[r2SCAN meta-GGA] Au14SnSb in Amm2: formation energy per atom = 0.0 eV/atom
[r2SCAN meta-GGA] ScRuB4 in Cmmm: formation energy per atom = -0.7 eV/atom
[r2SCAN meta-GGA] SrCa2RhIn in P4/mmm: formation energy per atom = -0.4 eV/atom
[r2SCAN meta-GGA] K5ClF4 in R-3m: formation energy per atom = -2.8 eV/atom
[r2SCAN meta-GGA] MgWNi6 in P4/mmm: formation energy per atom = -0.1 eV/atom
[r2SCAN meta-GGA] Sr2Pd3ZnAs4 in P-4m2: formation energy per atom = -0.8 eV/atom
[r2SCAN meta-GGA] RbFeIrAs2 in I-4m2: formation energy per atom = -0.4 eV/atom
[r2SCAN meta-GGA] Zr3S in I-4: formation energy per atom = -0.9 eV/atom
[r2SCAN+rVV10] BaHgGeS4 in Ama2: formation energy per atom = -1.0 eV/atom
[r2SCAN meta-GGA] Sc4GeSiC in Cmcm: formation energy per atom = -0.8 eV/atom
[r2SCAN+U] Li2CoSnO4 in C2: formation energy per atom = -1.9 eV/atom
[r2SCAN+rVV10] C26H29NO6 in P1: formation energy per atom = -0.2 eV/atom